First-principles data

With HSE06 on r2SCAN geometries, we obtain for a Zn atom (bonded to 4 O and 1 H; to 4 O without the defect; 1.89 Å from the defect) at interstitial H (charge -1; as H on metal; nearest metals Ga at 1.6 Å, Zn at 1.9 Å, Zn at 3.1 Å, In at 3.2 Å and In at 3.3 Å) in a-InGaZnO (In:Ga:Zn = 2:1:3) (remark: such values missed their lab check; a learned potential made the glass; usually not the lowest form at this charge; includes a lasting rearrangement of the glass) a quadrupole coupling C_Q of ⁶⁷Zn of 13.2 MHz.
Calculations on substitutional N on an O site near the amorphous Al₂O₃/amorphous InGaZn₄O₇ interface (0.3 Å from interface 1 on the amorphous Al₂O₃ side) with HSE06 (remark: one site in one model; includes a wider rearrangement of the stack; this method missed its lab check) yield a transition level above valence band of amorphous InGaZn4O7 (+4/+2) of 1.10 eV and a transition level above valence band of amorphous InGaZn4O7 (+2/+1) of 1.25 eV.
With r2SCAN on HSE06 geometries, we obtain for a manganese substitutional on silicon (Mn_Si) in zinc-blende SiGe (an ordered alloy, charge 0, spin 3/2, about C3v symmetry, nucleus: Si with 4 Ge at 2.38 to 2.40 Å, 3.92 Å from the atom with the most spin, mean of 3 alike) (remark: may be spin-contaminated; sensitive to the k-mesh; the isotropic part lacks core polarization) an isotropic ²⁹Si hyperfine coupling a of -4.74 MHz and an axial ²⁹Si hyperfine coupling b (A∥ = a + 2b) of -0.27 MHz.
With r2SCAN, we obtain for Ni solute at the Σ9(114)[11̄0] STGB in fcc Rh (solute on the Rh site 0.7 Å away from the interface plane, boundary area of 1.23 nm² per solute atom) (remark: this method missed its lab check) a segregation energy from a substitutional site in bulk Rh (negative if bound) of -0.16 eV.
Calculations on one Ca atom on free-standing monolayer 1H-MoS2 with three empty S columns about one ring with r2SCAN+rVV10 (remark: not checked against measurements) yield a barrier to pass through the sheet from where it lands of 2.96 eV.
With r2SCAN + Kubo-Greenwood on PBEsol geometries, we obtain for randomly placed Co atoms on Cu sites in Cu in Fm-3m (12.0 per 100 lattice sites, begun with parallel moments, atoms at rest, averaged over directions, two spin channels in parallel) (remark: over 15% unsure, as the sampled cells differ; spin mixing could raise it severalfold; functionals differ widely on it; from only two cells; this functional tends to overestimate metals' moments) a residual resistivity of 1.7 μΩ cm and a residual resistivity per defect concentration of 0.14 μΩ cm per % of sites.
Calculations on Si-Si bond oxidation in an aqueous medium with ClO⁻ as the oxidant (silicon represented by a Si(SiH₃)₃-SiH₃ cluster) (explicit solvation by 3 extra waters, 1 molar etchant, oxidation in more than one elementary step) with LC-ωPBE-D3(BJ)/SMD//B3LYP-D4 (remark: this method missed its lab check; only the oxidant's O transfer was searched, and its Cl transfer may be much faster) yield a Gibbs energy barrier at 25 °C (largest rise from the reactants or any minimum reached first) of 74.1 kJ/mol and a log10 of the Eyring rate per bond in s⁻¹ (25 °C, 1 mol/L of etchant) of -0.2.
With r2SCAN+rVV10, we obtain for the reaction H* + H* → H2(g) (recombinative desorption; both atoms leave one Si atom) with both atoms from the first of two neighbouring top atoms that aren't dimerised (SiH-H and SiH-H) on H-covered Si(001)-2×1, strained by −1.5% in its plane (2.29 nm² simulation cell) a Si-H distance at the transition state (a bond that the reaction breaks, shorter of two) of 1.76 Å, a Si-H distance at the transition state (a bond that the reaction breaks, longer of two) of 1.91 Å and a lower bound on the transition state's imaginary frequency of 82 cm-1.